DFT results

Formula, Symmetry, Method, Result, expt.
LiTiTe2, P-3m1, r2SCAN+rVV10, ρ_calc 5.46 g/cc; signed distance to the hull of all other phases (positive above) -2 meV per atom; cohesive energy (E_coh) 3.85 eV per atom, -
CaSnN₂, R3̄m, r2SCAN+rVV10, ρ_calc 5.98 g/cc; signed distance to the hull of all other phases (positive above) -132 meV per atom; cohesive energy (E_coh) 4.52 eV per atom, -
W2IrN, P-6m2, r²SCAN, ρ_calc 18.98 g/cc; signed distance to the hull of all other phases (positive above) 40 meV per atom; cohesive energy (E_coh) 7.31 eV per atom; D(EF) 0.45 per eV per atom, -
SrCa2Rh, Cmcm, r²SCAN, ρ_calc 3.50 g/cc; signed distance to the hull of all other phases (positive above) 26 meV per atom; cohesive energy (E_coh) 3.11 eV per atom; D(EF) 0.59 per eV per atom, -
ZrSnTe₄, Cmc2₁, r2SCAN+rVV10, ρ_calc 6.23 g/cc; signed distance to the hull of all other phases (positive above) 5 meV per atom; cohesive energy (E_coh) 3.89 eV per atom, -
RbOH, Cmc2₁, r²SCAN, ρ_calc 3.61 g/cc; signed distance to the hull of all other phases (positive above) -194 meV per atom; cohesive energy (E_coh) 3.38 eV per atom, RbOH (P21/m): density 3.203 g/cm³ (284 K)
Re₂Al₃Ge, Amm2, r²SCAN, ρ_calc 10.19 g/cc; cohesive energy (E_coh) 5.23 eV per atom; D(EF) 0.501 per eV per atom, -
Ca₅Pb₃, P6₃/mcm, r2SCAN+rVV10, ρ_calc 5.23 g/cc; signed distance to the hull of all other phases (positive above) 29 meV per atom; cohesive energy (E_coh) 3.22 eV per atom; D(EF) 0.71 per eV per atom, -